Calculated properties

Calculations on tetragonal Ga2Cu (P4/mmm, #123) with DFT-r2SCAN (remark: doubtful) yield a ⟨v_F⟩ of 11.35 10⁵ m/s.
With DFT-PBEsol, we obtain for tetragonal MnFeNi6 (P4/mmm, #123) ((100) biaxial strain, ε = +0.5%) a total magnetic moment per atom of 1.20 μ_B/atom.